Computed values

| Formula | Symmetry | Functional | Calculated smallest direct band-gap energy Eg,dir [eV] |
|---|---|---|---|
| Ruddlesden-Popper Ba2SnO4 | I4/mmm, tetragonal | hybrid DFT (HSE06) | 4.72 |